Calculated properties

compound; symmetry; system; theory; volume per atom [Å³ per atom]
PtNiSi; #156; -; GGA-PBE; 13.7
ordered CdS₀.₅Se₀.₅; #156; -; r2SCAN meta-GGA; 27.2
SrAgSeBr; #129; -; PBEsol+D3(BJ); 23.5
ordered Ge₀.₅Si₀.₅O₂; #5; (001) in-plane biaxial strain of +0.8%; GGA-PBE; 16.1